Computed values

| Compound | Space group | Method | Result |
|---|---|---|---|
| Sn5TeS4 | C2/m | r2SCAN+rVV10 | DOS(E_F) (with SOC) 0.002 per eV per atom |
| rhombohedral Mg15Y2Zn2 | R-3m, rhombohedral | DFT-r2SCAN | 400–700 nm absorption cross section per volume of a sphere in water in the small-particle limit 9.6 μm²/μm³; 700–1350 nm absorption cross section per volume of a sphere in water in the small-particle limit 3.0 μm²/μm³ |